K₂CdSnI₆ (potassium cadmium tin iodide) (space group R3) (+2% biaxial (0001) strain at constant perpendicular cell length) was studied in GLLB-SC, where its directional harmonic mean hole mass ⟨1/mh*⟩⁻¹ equals 0.966 m0. Within r²SCAN, W₃Cu₂Al₄ intermetallic (space group C2/m) (at the lattice parameters of Ti₃Cu₂Al₄) is found to have a mean nearest-neighbour distance of 2.516 angstrom and a mean bond length between the W site and its 14 nearest neighbours of 2.851 angstrom. Within r²SCAN, BaSb2O6 (space group C2/c) is found to have an avg. 1NN shell distance (Sb site) of 2.005 angstrom. Within rVV10, C₆H₈N₃O₅Re (space group P1̄) (remark: doubtful) is found to have an average electron effective mass of 7.50 m0. InGa₃As₃Sb (space group P3m1) was studied in GGA-PBEsol, where its calculated band gap equals 0.00 eV. TaNiPt intermetallic (space group C2/m) was studied in BLYP (remark: doubtful: the average over energy may be far from the value at the Fermi level itself, and can even change the other way), where its density of states within about 0.4 eV of the Fermi energy equals 0.489 states/eV per atom. C18H10I2O2S2 (space group P21/c) was studied in HSE06+D3(BJ), where its calculated band gap equals 1.93 eV. Au₃Zn₈ intermetallic (space group C2/m) was studied in r²SCAN, where its average volume per atom equals 14.8 Å³/atom.